First-principles data

Crystal  Symmetry  Case  Functional  Result
ZrV2CN2  Imm2  on the lattice of ZrNb2CN2  PBEsol  density of states within about 0.2 eV of the Fermi level 0.730 states/eV per atom; Drude plasma energy (mean over directions) 4.190 eV; resistivity times mean free path, ρλ (mean over directions) 9.555 10⁻¹⁶ Ω m²
NaGeO6I  P312  -  r2SCAN+D3(BJ)  calculated band gap 3.48 eV
ZrNbN2  Pmma  using the TaNbN2 cell parameters  SCAN  density of states within about 0.2 eV of the Fermi level 0.367 states/eV per atom
Mg2CdZnTe4  P-4m2  +3% biaxial strain in the (110) plane  HSE06  calculated band gap 2.18 eV